DFT results

We ran transition-state theory on ωB97M-V//r²SCAN+rVV10 on the reaction O-H* + Hf(NMe2)4 → O-Hf(NMe2)3* + HNMe2 (Hf(NMe2)4 = tetrakis(dimethylamido)hafnium) at a full inhibitor layer of HCOOH (bound by HCOOH + OH* → CHO2* + H2O; 4.1 per nm²), less one molecule per cell, on amorphous SiO₂ surface bearing 4.1 OH groups per nm² (1.45 nm² periodic slab, gas held at 10 Pa) (remark: not checked against measurements; from a constrained structure, not a true saddle; one patch of a glass that a learned potential made; the slab has a lower form; with estimated vibrations) and found that its Arrhenius activation energy for reaction from the adsorbed state (250 °C) is 0.15 eV, its log10 k_fwd (k_fwd in s⁻¹, adsorbed reactant) at 250 °C is 11.7, its log10 of the reverse rate constant in s⁻¹ at 250 °C is 0.3 and its log10 of the reaction probability at 250 °C is -0.5.